Calculations on a pair made of a Na-on-Zn substitution and a Cu-on-Zn substitution in wurtzite ZnO (space group P6$_3$mc, no. 186) (charge -1, spin 1/2, about Cs symmetry, nucleus: Na with 4 O at 2.18 to 2.22 Å, part of the defect, 3.11 Å from the atom with the most spin) with HSE06 hybrid DFT (remark: the isotropic part lacks core polarization) yield a smallest-magnitude principal value of the ²³Na hyperfine tensor of 0.43 MHz, an intermediate-magnitude principal value of the ²³Na hyperfine tensor of -0.71 MHz and an A(²³Na) principal component of largest magnitude of -1.51 MHz.